DFT results

1. low-density a-InGaZnO₄ (ρ = 5.24 g/cm³), O vacancy (charge +1; the missing O was bonded to 2 In and 1 Ga; nearest metals Ga at 1.8 Å, In at 2.3 Å, In at 2.4 Å, Ga at 3.2 Å and In at 3.4 Å): HSE06 on r2SCAN geometries (remark: not checked against measurements; a learned potential made the glass; this form is never the stable one in HSE06) standard deviation of the whole ESR pattern from In, Ga and H hyperfine splittings 88.8 mT, standard deviation of the whole ESR pattern from In, Ga and H hyperfine splittings (without the nucleus that adds most) 21.9 mT, participation ratio of the spin (as a share of a cell of about 170 atoms) 0.030